DFT results

Compound & System & Method & Remark & Result \\
\hline
clean tungsten (110) surface & reaction HfCl4 → HfCl3* + Cl* at a full inhibitor layer of HCOOH (bound by HCOOH → CHO2* + ½ H2; 7.4 per nm²), less one molecule per cell,, surface cell area 1.48 nm², p = 10 Pa & transition-state theory on r2SCAN+rVV10 & not checked against measurements; with estimated vibrations & Arrhenius activation energy of the reaction from the adsorbed state (250 °C) 1.15 eV; log10 of the prefactor of the reaction from the adsorbed state in s⁻¹ (250 °C) 13.1; log10 of the rate constant of the reaction from the adsorbed state in s⁻¹ (250 °C) 2.1; log10 of the reverse rate constant in s⁻¹ (250 °C) 11.8; log10 of the forward rate per site in s⁻¹, ignoring the reverse reaction (250 °C) 2.1 \\
OH-terminated amorphous HfO$_{2}$ (6.7 OH nm⁻²) & reaction O-H* + Hf(NEtMe)4 → O-Hf(NEtMe)3* + HNEtMe (Hf(NEtMe)4 = tetrakis(ethylmethylamido)hafnium) at a full inhibitor layer of (dimethylamino)trimethylsilane (bound by SiMe3(NMe2) + H* → SiC3H9* + C2H7N; 2.5 per nm²), surface cell area 1.19 nm², p = 10 Pa & transition-state theory on optB88-vdW//r2SCAN+rVV10 & not checked against measurements; a surface atom is drawn up, over an unknown barrier; from a constrained structure, not a true saddle; one patch of a glass that a learned potential made; the top may be a constrained point on the way into the layer; with estimated vibrations & Arrhenius activation energy of the reaction from the adsorbed state (250 °C) 1.47 eV; log10 of the rate constant of the reaction from the adsorbed state in s⁻¹ (250 °C) -4.8; log10 of the reverse rate constant in s⁻¹ (250 °C) 3.1; log10 of the reaction probability per collision (250 °C) -13.7 \\
clean ruthenium (0001) surface & reaction HfCp(NMe2)3 → C11H22HfN3* + H* (by C-H scission; HfCp(NMe2)3 = (cyclopentadienyl)tris(dimethylamido)hafnium) at a full inhibitor layer of ethanethiol (bound by EtSH → C2H5S* + ½ H2; 6.3 per nm²), surface cell area 1.57 nm², p = 10 Pa & transition-state theory on r2SCAN+rVV10 & not checked against measurements; an unconfirmed saddle; with estimated vibrations & Arrhenius activation energy of the reaction from the adsorbed state (250 °C) 2.58 eV; log10 of the prefactor of the reaction from the adsorbed state in s⁻¹ (250 °C) 8.4; log10 of the rate constant of the reaction from the adsorbed state in s⁻¹ (250 °C) -16.5; log10 of the reaction probability per collision (250 °C) -29.7 \\
OH-terminated amorphous Al$_{2}$O$_{3}$ (7.2 OH nm⁻²) & reaction O-H* + MoCl5 → O-MoCl4* + HCl at a full inhibitor layer of HCOOH (bound by HCOOH + OH* → CHO2* + H2O; 4.5 per nm²), less one molecule per cell,, surface cell area 1.11 nm², p = 10 Pa & transition-state theory on r2SCAN+rVV10 & not checked against measurements; one patch of a glass that a learned potential made; the slab has a lower form; with estimated vibrations & Arrhenius activation energy of the reaction from the adsorbed state (400 °C) 2.07 eV; log10 of the prefactor of the reaction from the adsorbed state in s⁻¹ (400 °C) 13.2; log10 of the rate constant of the reaction from the adsorbed state in s⁻¹ (400 °C) -2.3; log10 of the reverse rate constant in s⁻¹ (400 °C) 4.8; log10 of the reaction probability per collision (400 °C) -8.5 \\
clean TiN(100) & reaction Ru(C6H6)(chd) → Ru(chd)* + C6H6* (and then C6H6 leaves to the gas; Ru(C6H6)(chd) = (benzene)(1,3-cyclohexadiene)ruthenium), surface cell area 1.16 nm², p = 10 Pa & transition-state theory on r2SCAN+rVV10 & this method missed its lab check on sticking probabilities; a higher saddle may lie on the way; the adsorbed molecule has a nearly broken bond & Arrhenius activation energy of the reaction from the adsorbed state (250 °C) 0.25 eV; log10 of the prefactor of the reaction from the adsorbed state in s⁻¹ (250 °C) 13.7; log10 of the rate constant of the reaction from the adsorbed state in s⁻¹ (250 °C) 11.3 \\
beta-Si$_{3}$N$_{4}$ (0001) with 6.0 OH and 6.0 NH groups per nm² & reaction O-H* + HfCp(OMe)3 → O-Hf(C5H5)(OMe)2* + MeOH (HfCp(OMe)3 = (cyclopentadienyl)trimethoxohafnium), surface cell area 1.50 nm², p = 10 Pa & transition-state theory on HSE06-D3(BJ)//r2SCAN+rVV10 & r2SCAN+rVV10 missed its lab check on sticking probabilities; the slab has a lower form & Arrhenius activation energy of the reaction from the adsorbed state (250 °C) 0.23 eV; log10 of the rate constant of the reaction from the adsorbed state in s⁻¹ (250 °C) 10.8; log10 of the reverse rate constant in s⁻¹ (250 °C) 7.2; log10 of the reaction probability per collision (250 °C) -0.3 \\
OH-terminated amorphous SiO$_{2}$ (4.1 OH nm⁻²) & reaction O-H* + Hf(MeCp)2Me2 → O-Hf(MeCp)2Me* + CH4 (Hf(MeCp)2Me2 = dimethylbis(methylcyclopentadienyl)hafnium) at a full inhibitor layer of (dimethylamino)trimethylsilane (bound by SiMe3(NMe2) + H* → SiC3H9* + C2H7N; 2.8 per nm²), less one molecule per cell,, surface cell area 1.45 nm², p = 10 Pa & transition-state theory on r2SCAN+rVV10 & not checked against measurements; one patch of a glass that a learned potential made; the slab has a lower form; with estimated vibrations & Arrhenius activation energy of the reaction from the adsorbed state (250 °C) 1.09 eV; log10 of the prefactor of the reaction from the adsorbed state in s⁻¹ (250 °C) 12.2; log10 of the rate constant of the reaction from the adsorbed state in s⁻¹ (250 °C) 1.7; log10 of the reverse rate constant in s⁻¹ (250 °C) -5.6; log10 of the reaction probability per collision (250 °C) -9.7 \\
clean copper (111) surface & reaction Ru(tmm)(CO)3 → Ru(CO)3* + tmm* (Ru(tmm)(CO)3 = tricarbonyl(trimethylenemethane)ruthenium) at a full inhibitor layer of butylamine (bound by BuNH2 → C4H10N* + ½ H2; 6.1 per nm²), surface cell area 1.48 nm², p = 10 Pa & transition-state theory on r2SCAN+rVV10 & not checked against measurements; a surface atom is drawn up, over an unknown barrier; from a constrained structure, not a true saddle; its electronic state is in doubt; with estimated vibrations & Arrhenius activation energy of the reaction from the adsorbed state (250 °C) 3.45 eV; log10 of the prefactor of the reaction from the adsorbed state in s⁻¹ (250 °C) 13.3; log10 of the rate constant of the reaction from the adsorbed state in s⁻¹ (250 °C) -19.9; log10 of the reaction probability per collision (250 °C) -35.5 \\
bare Mo(110) & reaction MoO2(acac)2 → C10H13MoO6* + H* (by C-H scission; MoO2(acac)2 = bis(acetylacetonato)dioxomolybdenum) at a full inhibitor layer of bis(dimethylamino)dimethylsilane (bound by SiMe2(NMe2)2 → SiC6H17N2* + ½ H2; 2.0 per nm²), less one molecule per cell,, 1.54 nm² cell, gas at 10 Pa & transition-state theory on optB88-vdW//r2SCAN+rVV10 & not checked against measurements; with estimated vibrations & Arrhenius activation energy of the reaction from the adsorbed state (250 °C) 0.78 eV; log10 of the rate constant of the reaction from the adsorbed state in s⁻¹ (250 °C) 5.6; log10 of the reverse rate constant in s⁻¹ (250 °C) 4.8; log10 of the reaction probability per collision (250 °C) 0.0 \\
amorphous TiO2 with 4.1 OH per nm² & reaction O-H* + butanal → O-(butanal·H)*, 1.46 nm² cell, gas at 10 Pa & transition-state theory on r2SCAN+rVV10 & this method missed its lab check on sticking probabilities; one patch of a glass that a learned potential made & Arrhenius activation energy of the reaction from the adsorbed state (250 °C) 0.54 eV; log10 of the prefactor of the reaction from the adsorbed state in s⁻¹ (250 °C) 12.0; log10 of the rate constant of the reaction from the adsorbed state in s⁻¹ (250 °C) 6.7; log10 of the reverse rate constant in s⁻¹ (250 °C) 10.3; log10 of the forward rate per site in s⁻¹, ignoring the reverse reaction (250 °C) 3.9 \\
H/Si(100)-(2×1) at one H per dimer atom & reaction Ru(cymene)(chd) → Ru(cymene)* + chd (Ru(cymene)(chd) = (1,3-cyclohexadiene)(p-cymene)ruthenium), surface cell area 1.18 nm², p = 10 Pa & transition-state theory on optB88-vdW//r2SCAN+rVV10 & r2SCAN+rVV10 missed its lab check on sticking probabilities; a lower path may exist; crowded by its periodic images & Arrhenius activation energy of the reaction from the adsorbed state (250 °C) 1.36 eV; log10 of the rate constant of the reaction from the adsorbed state in s⁻¹ (250 °C) -0.1; log10 of the reaction probability per collision (250 °C) -9.5 \\
(3 NH$_{2}$ + 1 NH$_{3}$) per 4 top Al atoms on AlN(0001) & reaction Hacac → C5H7O2* + H* (Hacac = acetylacetone (enol)), surface cell area 1.00 nm², p = 10 Pa & transition-state theory on r2SCAN+rVV10 & this method missed its lab check on sticking probabilities; from a constrained structure, not a true saddle; the polar slab has an unscreened field; with estimated vibrations & Arrhenius activation energy of the reaction from the adsorbed state (250 °C) 0.65 eV; log10 of the prefactor of the reaction from the adsorbed state in s⁻¹ (250 °C) 12.9; log10 of the rate constant of the reaction from the adsorbed state in s⁻¹ (250 °C) 6.6; log10 of the reverse rate constant in s⁻¹ (250 °C) 7.2; log10 of the forward rate per site in s⁻¹, ignoring the reverse reaction (250 °C) -0.9 \\